Simulation summary

compound, space group, case, theory, remark, result
SrHfO3, Pnma, "(100) surface, ending in 2 O over SrO, from the bulk band edges", r2SCAN, -, IP 6.59 eV
silicon carbide (SiC), "F-43m, no. 216", "Ge_i migration, 3C, q=+4", HSE06, -, ΔEm for 3D migration 4.08 eV
Zn2O5S(20-1) surface, "C2/m, no. 12", "terminated by 2 O, with O beneath, from the bulk band edges", r2SCAN, -, electron affinity 3.85 eV
α-aluminum oxide, "R-3c, no. 167", N atom occupying an O lattice site paired with a Mg atom occupying an Al lattice site, HSE06, Mg_Al–N_O(-2) is lower with its parts further apart, (-/2-) defect level above the top of the valence band 3.97 eV; (-/2-) defect level below the bottom of the conduction band 4.14 eV